dissociation of adsorbed Al(CH3CH(CH2)CH3)Br into adsorbed AlBr and CH3CH(CH2)CH3 on Al-terminated Al3Ta(110) by harmonic transition-state theory on RPBE//rev-vdW-DF2 (remark: the surface itself rearranges) => common logarithm of the rate constant of the back reaction in s⁻¹ per site, at 300 °C and unit coverages 8.4
hydroxylated hexagonal La2O3(0001), with 10.0 OH per nm², C atom (in C4H12HfN2; bonded to 3 H and N; one of 4 alike) of the adsorbed product of the step O-H* + O-Hf(NMe2)3* → (O)2Hf(NMe2)2* + HNMe2 (earlier: Hf(NMe2)4 binds at O-H and loses NMe2 as HNMe2), coverage 0.83 per nm² by r²SCAN+rVV10 (remark: one of several forms of this termination; the surface is metastable, as it has a lower form; the product may have lower forms) => d_min(C–H) 1.10 Å, maximum C–H bond length 1.11 Å, bonded C–N distance 1.44 Å, vertical distance above the highest heavy atom of the adsorbate-free surface 3.2 Å
TiN (space group Fm-3m), Zn_i migration by PBEsol on r²SCAN geometries (remark: not checked against measurements) => migration barrier in all three dimensions 1.35 eV, E_sol of Zn at the highest saddle point (μ_Zn = E_bulk) 10.55 eV
adsorbed Ru atom on Al/Ru-terminated Ru2Al3(112) (Os2Al3 type), unreconstructed surface, lowest-energy termination by RPBE (remark: the same calculation in r2SCAN missed its lab check on pure metals' adatoms; a lower path may exist; uses lower magnetic states in which it wasn't relaxed; this ideal face wouldn't be stable in equilibrium) => energy barrier to migration at right angles to [-110] 1.69 eV, ΔEf + ΔEm for diffusive transport perpendicular to [-110], stoichiometric crystal at 300 °C 2.64 eV
CN on Ru(10-11) by rev-vdW-DF2 => shortest C–Ru bond length between adsorbate and surface 2.05 Å, shortest N–Ru bond length between adsorbate and surface 2.08 Å, length of the C–N bond in the adsorbed state 1.29 Å
Si, Zn_Si-C_Si, charge -1, spin 1/2, about Cs symmetry, nucleus: Si with 4 Si at 2.36 to 2.38 Å, 2.37 Å from the atom with the most spin, mean of 2 alike by PBEsol on HSE06 geometries (remark: the isotropic part lacks core polarization) => isotropic hyperfine constant a(²⁹Si) -16.5 MHz, anisotropic ²⁹Si hyperfine constant b (A∥ = a + 2b) -4.93 MHz
amorphous In-Ga-Zn-O (In:Ga:Zn = 5:1:3), O atom (bonded to 1 In and 3 Zn at 1.98 to 2.16 Å), pristine, quenched model 1 by r²SCAN (remark: such values missed their lab check; a learned potential made the glass; the sign means little, as η is near 1) => C_Q(¹⁷O) 1.79 MHz, electric field gradient asymmetry parameter 0.97
single H2O molecule on a suspended graphene membrane with one hydrogen-passivated pore (ten atoms of two fused rings removed, 8 edge sites, one H per site) by rev-vdW-DF2 on r²SCAN+rVV10 geometries (remark: r2SCAN+rVV10 missed its lab check on the few such cases measured; partly strain, at r2SCAN+rVV10's lattice constant) => translocation barrier measured from the physisorption minimum 0.254 eV
monoclinic ZrO2, V_Zr-Cl_O, lowest-energy configuration for each charge state by HSE (remark: not checked against measurements) => ΔV_rel (q = -1, EF = EV) 1.8 Å^3, defect relaxation volume in charge state -1 at EF = E_CBM 2.4 Å^3, dΔE_f/dε for (001) in-plane biaxial strain (positive in tension), q = -1, εF = 0 at the VBM -123 meV/%, linear coefficient of E_f(ε) for uniaxial stress in the [100] direction, ε > 0 in tension, charge state -1, εF at the VBM -15 meV/%
an isolated pair of neutral Li and Os atoms, lowest electronic state found, spin-unrestricted by scalar-relativistic r²SCAN => N↑ − N↓ at 1.5 Å separation 3, N↑ − N↓ at 1.6 Å separation 3, N↑ − N↓ at 1.8 Å separation 3, N↑ − N↓ at 2 Å separation 3
the reaction N2H4* → 2 NH2* on Mo(110) precovered with 2.7 CH2CHCH2 per nm², 1.12 nm² cell by harmonic transition-state theory on RPBE//rev-vdW-DF2 => log10(k1/s⁻¹), forward step, T = 200 °C 12.2, log10(k1/s⁻¹), forward step, T = 300 °C 12.4, log10(k1/s⁻¹), forward step, T = 400 °C 12.5, common logarithm of the rate constant of the back reaction in s⁻¹ per site, at 300 °C and unit coverages -13.7
the aqueous cleavage of the Si-H bond of Si(GeH3)(SiH3)(OH)-H (a cluster model of SiGe) by F⁻, 3 further explicit waters, etchant at 1 mol/L, associative path by ωB97M-V/SMD//B3LYP-D4 (remark: this method missed its lab check) => Δ‡G at 25 °C (greatest increase from the reactants or any preceding local minimum) 83.9 kJ/mol, log10 of the Eyring rate constant per bond (s⁻¹) at 25 °C and 1 M etchant -1.9, base-10 logarithm of the second-order rate constant per bond in L/(mol·s) from the Eyring equation at 25 °C and infinite dilution -1.9
amorphous In-Ga-Zn-O (In:Ga:Zn = 1:3:2), O atom (bonded to 1 In, 1 Ga and 1 Zn; 2.98 Å from the defect) at interstitial H (charge -1; as a hydroxyl; nearest metals Ga at 2.4 Å, Zn at 2.7 Å, Ga at 2.9 Å, In at 3.1 Å and In at 3.2 Å) by HSE06 on r²SCAN geometries (remark: such values missed their lab check; a learned potential made the glass; metals trap two of the electrons, and in HSE06 such forms are almost never as stable as charge +1; includes a lasting rearrangement of the glass) => C_Q(¹⁷O) 5.52 MHz
hydroxylated HfO2 (monoclinic) (-111), 2.3 terminal + 2.3 bridging OH/nm^2, reaction Mo(CO)6 → Mo(CO)5* + CO (neutral ligand's displacement), surface supercell of 1.31 nm² by r²SCAN+rVV10 (remark: a more strongly bound state lies off this path) => zero-point vibrational contribution to the activation energy out of the adsorbed precursor state -0.04 eV, zero-point energy correction to the adsorption energy before reaction 0.03 eV
dissociation of adsorbed CHNH into adsorbed CNH and H on the Co/Si-terminated CoSi(100) surface by optB88-vdW//rev-vdW-DF2 (remark: not checked against measurements) => reaction energy with each species adsorbed separately 0.29 eV
indium zinc oxide (amorphous, 1 In per 3 Zn), O atom (bonded to 1 In and 3 Zn at 1.96 to 2.12 Å), pristine, quenched model 1 by HSE06 on r²SCAN geometries (remark: such values missed their lab check; a learned potential made the glass) => C_Q(¹⁷O) 1.33 MHz